HSE06 run on orthorhombic NaSbTe₂ [Amm2], 50% unlike-species pairs, P1 ordering finished: ΔEf = -0.49 eV atom⁻¹
r²SCAN run on CrCo2PdN [P4/mmm] (remark: doubtful) finished: ΔEf = -0.12 eV atom⁻¹